Computed values

DFT (LDA) run on Sn2S3Se (Cm), sheet, 2 layers (remark: doubtful) finished: electron affinity χ = 5.3 eV
DFT-PBEsol run on In2AlAs3(100) surface (I-4m2, #119), t_film = 10.5 Å finished: electron affinity χ = 4.3 eV
RPBE run on GaAlNAs (P3m1), (11-20) surface, 7.0 Å film finished: electron affinity χ = 3.8 eV
DFT-HSE06 run on BiSb3Se3Te3, neutral Se-on-Te antisite (site 3 of 3) in a sheet, supercell size: 20 atoms (remark: doubtful) finished: electron affinity χ = 4.4 eV
HSE06@PBE run on zinc diphosphide (ZnP2) (P41212, #92), (001) face, t_film = 13.8 Å finished: electron affinity χ = 3.3 eV
PBE+D3(BJ) run on MgCdSSe (P3m1), (11-20) surface, 16.7 Å film finished: electron affinity χ = 4.0 eV
DFT (LDA) run on ordered Hg0.4Zn0.6Se0.2Te0.8(010) surface (Imm2, #44), t_film = 8.7 Å finished: electron affinity χ = 4.3 eV
DFT (LDA) run on Al4Ga2Se3S3, nanosheet finished: electron affinity χ = 3.9 eV
LAK run on zirconium oxide (ZrO2) (P42/nmc, #137), (100) face, t_film = 9.1 Å finished: electron affinity χ = 2.0 eV [measured: ZrO2 (phase not stated): electron affinity 2.07 eV]
RPBE run on molybdenum(IV) sulfide (MoS2), nanosheet, at an in-plane biaxial strain of -2.4% finished: electron affinity χ = 3.8 eV
DFT (LDA) run on ordered Ga0.8Al0.2P(11-20) surface (R3m, #160), t_film = 7.6 Å finished: electron affinity χ = 4.5 eV
DFT-r2SCAN run on wurtzite zinc(II) sulfide(11-20) surface, t_film = 3.8 Å finished: electron affinity χ = 2.9 eV [measured: ZnS (cubic, F-43m): electron affinity 3.9 eV (298 K)]